First-principles data

At the DFT (PBE) level, tetragonal Nb3MoCo12 (#123) (biaxially strained by +1% in the (001) plane) shows an atomic volume of 12.0 Å^3/atom.

At the DFT (PBE) level, tetragonal Li2SbNbO6 (#83) shows a computed band-gap energy of 1.67 eV.

According to PET-OMat-S (machine-learned potential), SnSi3 (Cmcm) has a modulus of rigidity (Hill average) of 44.14 GPa, a polycrystalline Young's modulus (Hill) of 109.2 GPa, a Poisson's ratio (Hill) of 0.237, a Vickers hardness (empirical model) of 6.665 GPa, a longitudinal wave speed c_L in a polycrystal of 6.018 km s⁻¹ and a transverse acoustic velocity v_T in polycrystalline form of 3.534 km s⁻¹.

At the DFT (LDA) level, epsilon-FeSi (at 2 gigapascals) shows an atomic volume of 10.4 Å^3/atom.

According to EAM (force field), trigonal Co9Cu5 (#156) has an elastic modulus C44 of 52.63 GPa.

At the DFT (PBEsol) level, tetragonal Pb2Cd3ZnSe6 (#123) (at 0.5 gigapascals) shows an atomic volume of 23.6 Å^3/atom.

According to PET-OMat-S (machine-learned potential), trigonal In2AlAsSb2 (#156) has an atomic volume of 32.1 Å^3/atom.

According to DFT (PBEsol), CdMgTe2 (P4/mmm) has an atomic volume of 26.6 Å^3/atom.